Calculated properties

crystal; symmetry; case; functional; remark; result
Bi1 Cu2 Sn1; P-6m2, no. 187; -; GGA-PBE; doubtful; density of states within about 0.4 eV of the Fermi energy 0.391 states/eV per atom
ordered Zr0.2Ti0.8N; Immm, no. 71; -; r²SCAN; -; density of states within about 0.4 eV of the Fermi energy 0.415 states/eV per atom
As1 Ga1 In1 N1; R3m, no. 160; substitutional C impurity at the N site, doped with 25% carbon; GGA-PBE; -; density of states within about 0.4 eV of the Fermi energy 0.239 states/eV per atom
Ni1 S4 Zn1; P21/c, no. 14; -; revTPSS; -; density of states within about 0.4 eV of the Fermi energy 0.483 states/eV per atom
Co1 Ni2 S4; Fddd, no. 70; -; GGA-PBEsol; -; density of states within about 0.4 eV of the Fermi energy 0.510 states/eV per atom
Ge1 Pb1 Si1; C2, no. 5; -; MS2; -; density of states within about 0.4 eV of the Fermi energy 0.293 states/eV per atom
As4 Au1 Pt3 Sr4; Pmm2, no. 25; neutral missing Pt atom (site 2 of 3), 24 atoms per supercell; GGA-PBE; doubtful; density of states within about 0.4 eV of the Fermi energy 0.407 states/eV per atom
Li2FeNiO4; I-4m2; neutral Li vacancy (site 1 of 2), 32-atom cell; r²SCAN; doubtful; "density of states within about 0.4 eV of the Fermi energy 0.345 states/eV per atom; near-EF spin polarization -5.45 %; net spin magnetic moment per cell 17.21 Bohr magnetons"
ordered Hf0.5Ti0.5MoSi2; C2/m, no. 12; -; AM05; -; density of states within about 0.4 eV of the Fermi energy 0.394 states/eV per atom
O6 Ru1 Sr2 Zr1; I4/m, no. 87; substitutional F impurity at the O site (4-fold site), doped with 16.7% fluorine; WC; -; "density of states within about 0.4 eV of the Fermi energy 0.388 states/eV per atom; near-EF spin polarization -46.88 %; net spin magnetic moment per cell 0.918 Bohr magnetons; largest local magnetic moment (spin contribution) 0.683 Bohr magnetons"
C4 Nb2 Ta1 Ti1; P2/m, no. 10; neutral missing Ta atom, 32 atoms per supercell; optB86b-vdW; -; density of states within about 0.4 eV of the Fermi energy 0.292 states/eV per atom
Ba3 Cd1 Fe2 O6; C2/m, no. 12; -; r²SCAN; doubtful; "density of states within about 0.4 eV of the Fermi energy 0.144 states/eV per atom; near-EF spin polarization -0.32 %"